The recoil ejection of Hf from the surface of HfO₂(1̄11) (monoclinic, clean surface) (recoil of an Hf lying 0.91 Å below the topmost atom (6 Hf-O bonds to the surface) at 50° to the outward normal, random open azimuth, 1.31 nm² supercell at 0 K) was studied in r2SCAN molecular dynamics (remark: not checked against measurements; may be off, as the trajectory didn't conserve energy well; it probably has to squeeze past another atom; from the kinematics of one elastic head-on hit from behind, so not a sputtering threshold), where its minimum He ion energy needed to transfer the threshold recoil energy equals 430 eV, its minimum Ne ion energy needed to transfer the threshold recoil energy equals 101 eV, its minimum Ar ion energy needed to transfer the threshold recoil energy equals 61.8 eV, its minimum Kr ion energy needed to transfer the threshold recoil energy equals 42.5 eV, its minimum Xe ion energy needed to transfer the threshold recoil energy equals 37.8 eV and its minimum electron kinetic energy needed to reach the recoil threshold equals 1310 keV.